In2CaP2 (space group P-3m1, trigonal) by r2SCAN => electron density-of-states effective mass 0.85 mₑ, lightest principal electron mass 0.31 mₑ, heaviest principal electron mass 0.36 mₑ, vertical energy gap from the conduction band edge to the next band up 1.27 eV, hole density-of-states effective mass 0.69 mₑ, hole effective mass in the lightest direction 0.10 mₑ